## interstitial vanadium inside the layer in free-standing monolayer 2H-WS2
rev-vdW-DF2 results
remark: the same atoms are lower as another defect; not checked against measurements
binding energy of the free neutral atom to the sheet (positive if bound): 1.14 eV

## an adatom of Au on free-standing monolayer MoS2 (2H) under 2% biaxial tension
rev-vdW-DF2 results
remark: not checked against measurements
binding energy of the free neutral atom to the sheet (positive if bound): 0.92 eV